manganese perrhenate (MnRe2O8) [C2/m, No. 12] | r²SCAN+U+rVV10 | magnetic moment per atom 0.00 μB/atom